{"formula": "MgAuO2", "sg": "Cmmm", "xc": "r2SCAN + SOC", "remark": "The undoped crystal's own electrons and holes change the coefficient by 10 μV/K or more up to 10²⁰ per cm³ at 300 K, up to 10²⁰ at 600 K and up to 10²¹ at 900 K, and the second set's often at heavier doping and lower temperature too. Those values, of which some even have their sign reversed, hang on the overlap, and on giving electrons and holes the same relaxation time. r2SCAN can close a real gap. HSE06 gives these bands a gap of 0.37 eV", "undoped conductivity σ along lattice vector a divided by scattering time τ at 300 K [×10¹⁸ per Ω m s]": 15, "undoped conductivity σ along lattice vector a divided by scattering time τ at 600 K [×10¹⁸ per Ω m s]": 20, "undoped conductivity σ along lattice vector a divided by scattering time τ at 900 K [×10¹⁸ per Ω m s]": 24, "relaxation-time-normalized electrical conductivity of the undoped crystal parallel to the b axis at 300 K [×10¹⁸ per Ω m s]": 11, "relaxation-time-normalized electrical conductivity of the undoped crystal parallel to the b axis at 600 K [×10¹⁸ per Ω m s]": 11, "relaxation-time-normalized electrical conductivity of the undoped crystal parallel to the b axis at 900 K [×10¹⁸ per Ω m s]": 11}
{"formula": "orthorhombic Y₃Si₅", "sg": "Fdd2, #43", "xc": "r²SCAN", "electron-phonon coupling strength": 0.47, "proportion of the total e-ph coupling strength λ carried by the three lowest-lying branches [%]": 11, "SC transition temperature (Tc) [K]": 1.2, "anisotropic superconducting transition temperature [K]": 1.3, "superconducting transition temperature from the McMillan formula [K]": 1.4, "T_c^AD [K]": 1.4}